| Compound | Space group | Theory | L* | Color coordinate a* | CIE 1976 b* coordinate | CIELAB chroma |
|---|---|---|---|---|---|---|
| La₂MgFe₂ | Cmmm | r²SCAN | 79 | 0.00 | 3 | 3 |
| Sc₄Cu₃Ga | R-3m | r²SCAN | 69 | 4 | -1 | 4 |
| La3Rh2Si4 | C2/m | r²SCAN | 72 | 2 | -3 | 4 |
| MgAgZnAl₂ | I4mm | r²SCAN | 87 | 0.00 | -2 | 2 |
| LaAgGa | P-6m2 | r²SCAN | 80 | -3 | 5 | 6 |
| SrCuGe | I41md | r²SCAN | 79 | 0.00 | 15 | 15 |
| HfCo₄Ir | F-43m | r²SCAN | 78 | 6 | -2 | 6 |
| Hf4AuGa3 | Pmm2 | r²SCAN | 73 | 3 | 9 | 10 |
| Mg₃AgZn | Pmmn | r²SCAN | 92 | -2 | 0.00 | 2 |
| tin ditelluride (SnTe₂) | P-3m1 | r2SCAN+rVV10 | 70 | -3 | 8 | 9 |
| La₂MgCoSn | P4/mmm | r²SCAN | 74 | 0.00 | 1 | 1 |
| Sc₆Si₂Se₃S | C2/m | r²SCAN | 69 | 1 | 8 | 8 |
| Sc₄GeSiC₂ | P-6m2 | r²SCAN | 78 | 0.00 | 5 | 5 |
| CoNi₂Zn | Cmmm | r²SCAN | 84 | -1 | 4 | 4 |
| palladium ditelluride (PdTe₂) | Cmc2₁ | r2SCAN+rVV10 | 86 | -2 | 0.00 | 2 |
| Tm₅In₃ | P6₃/mcm | r²SCAN | 80 | -4 | 12 | 13 |
| Sc₂Zr₂Zn | I4/mmm | r²SCAN | 76 | 8 | 1 | 8 |
| BaPd2GaSb | P4/nmm | r²SCAN | 77 | 7 | 15 | 16 |
| MgNbCo2 | P4/mmm | r²SCAN | 77 | 4 | 0.00 | 4 |
| HfNbN | P4/nmm | r²SCAN | 77 | 7 | 20 | 21 |
| NiPd₂Ag | P4/mmm | r²SCAN | 85 | -1 | 5 | 5 |
| Sc₂PtAl₈ | P4/mmm | r²SCAN | 80 | -1 | -1 | 2 |
| La₄SnS₃ | I4/mmm | r2SCAN+rVV10 | 62 | 1 | 2 | 3 |
| Ba₂MgPd₃Sb₄ | P-4m2 | r2SCAN+rVV10 | 62 | 5 | -6 | 8 |
| Ca₄SiP | I4₁/amd | r²SCAN | 59 | -1 | -7 | 7 |
| Y₄AuAl₃ | P4/mmm | r²SCAN | 81 | 1 | 4 | 4 |
| ZnIn₅Ga | C2/c | r²SCAN | 96 | 0.00 | 0.00 | 0.00 |
| Rh₂CuSi | Fm-3m | r²SCAN | 79 | -1 | 7 | 7 |
| Y₄AuAl₁₂ | Im-3m | r²SCAN | 83 | -1 | 0.00 | 1 |
| La4AsS3 | I4/mmm | r2SCAN+rVV10 | 44 | -5 | -14 | 14 |
| Ni₅GaAl₂ | Cmmm | r²SCAN | 81 | -1 | 12 | 12 |
| Sr2Pd4Al3 | Cmce | r²SCAN | 79 | 0.00 | 8 | 8 |